{"compound": "distorted cubic TaN(100), bare", "system": "reaction BuSH → SBu* + H* (by S-H scission, on the surface's metal atoms; BuSH = butanethiol), 1.54 nm² surface unit cell", "method": "r2SCAN+rVV10", "remark": "a structure isn't fully relaxed; the ideal slab's distortion is peculiar to this cell", "S–H separation at the saddle point for the bond that breaks [Å]": 1.59, "lower bound for the imaginary normal-mode frequency of the first-order saddle point [cm⁻¹]": 797, "zero-point correction to the activation energy measured from the separated reactants [eV]": -0.10}